DFT results

[r2SCAN+rVV10] non-crystalline TeO2, reaction Te-O + H2O → Te-OH + H-O of one molecule with one Te-O bond, at the saddle point for breaking a typical 2.02 Å bond between the Te under attack (4 O neighbors) and the leaving O (2 Te neighbors, bond angle 119°) (remark: a learned potential made the glass; the attacked bond doesn't fully break): Bader effective charge of the Te being attacked = 2.36 e, Bader charge on the leaving O atom = -1.24 e, QTAIM charge of the molecule's O atom = -1.30 e, transferred-H Bader charge = 0.63 e